DFT results

compound  system  theory  remark  EB(Ir 4f7/2) (EF = 0, calibrated to one experimental line) [eV]  Ir 4f7/2 CLS relative to the substrate component [eV]  initial-state Ir 4f7/2 chemical shift referenced to the substrate signal [eV]  ΔBE_final(Ir 4f7/2) vs. substrate peak [eV]
bare Ir(111)  surface Ir atom (bonded to 9 Ir, and to W of the adsorbate; 0.1 Å above the adsorbate-free surface's top heavy atom) beside the adsorbed product of the step WCl5 → WCl4* + Cl*, coverage 0.98 per nm²  r2SCAN ΔSCF on r2SCAN+rVV10 geometries  its lab check passed, but had no case like this; the product may have lower forms  60.77  -0.04  -0.23  0.19